| Formula | Symmetry | Functional | Result |
|---|---|---|---|
| Lu2IrH2 | I4/mmm | r2SCAN, harmonic | minimum optical phonon frequency at q = 0 (r2SCAN, imaginary given as negative) 102 cm-1; highest zone-centre mode frequency from r²SCAN, neglecting LO–TO splitting 1199 cm-1; ω_min at cell-doubling q-points (r2SCAN, negative if imaginary) 63 cm-1; largest imaginary phonon frequency (r2SCAN, given as negative, 0 if none) 0 cm-1; highest r2SCAN phonon frequency 1207 cm-1; average phonon frequency (r2SCAN) 512 cm-1 |
| AcAu3 | Fm-3m | r2SCAN | calculated E_gap 0.00 eV |